DFT results

DFT-r2SCAN run on Ca4Ni3Bi8 (P-4m2), neutral v_Bi (site 1 of 4), 30-atom cell finished: average outward relaxation of the first-neighbor shell around the defect = -0.019 Å, maximum host-atom displacement Δr_max = 0.456 Å
DFT-r2SCAN run on Zr3CN (R3m), neutral v_N, 35-atom cell finished: average outward relaxation of the first-neighbor shell around the defect = 0.072 Å, maximum host-atom displacement Δr_max = 0.080 Å
DFT-r2SCAN run on Sr4P2ClBr (P2/m), neutral v_P (site 2 of 2), 32-atom cell finished: average outward relaxation of the first-neighbor shell around the defect = 0.055 Å, maximum host-atom displacement Δr_max = 0.059 Å
DFT-r2SCAN run on SnSi2Ge3 (Pmm2), neutral v_Ge (site 6 of 6), 24-atom cell finished: average outward relaxation of the first-neighbor shell around the defect = -0.197 Å, maximum host-atom displacement Δr_max = 0.377 Å